We ran PBEsol on Al$_3$Ga$_2$P$_3$Sb$_2$(100) surface (Imm2) (8.1 Å thick) and found that its surface energy is 0.70 J/m².

When CdCsAs(100) surface (P4/nmm) (13.8 Å thick) is calculated with HSE06, the surface energy is 0.34 J/m².